Within DFT-r2SCAN, Sc₁₇VB₃₆ in R-3m, #166 (remark: the magnetic order is undecided) is found to have a net spin moment of 0.01 μB per atom.
Within DFT-r2SCAN, Ca₂PtTiO₆ in P2₁/c, #14 is found to have a net spin moment of 0.00 μB per atom.
Within DFT-r2SCAN, ThCu₂Sn₂ in P4/nmm, #129 is found to have a net spin moment of 0.00 μB per atom.
grattarolaite (Fe₃O₃(PO₄)) was studied in DFT-r2SCAN, where its net spin moment equals 0.00 μB per atom.
Within r2SCAN+U, Mg24CdZn4Ni3O32 in I4/mmm (remark: the magnetic order is undecided) is found to have a net spin moment of 0.03 μB per atom.
Within DFT-r2SCAN, HfMoBe₄ in F-43m, #216 is found to have a net spin moment of 0.23 μB per atom.
Within r2SCAN+rVV10, Ca2LaZn in I4/mmm is found to have a net spin moment of 0.00 μB per atom.
Within r2SCAN+rVV10, monoclinic wolframite ScNbO₄ is found to have a net spin moment of 0.00 μB per atom.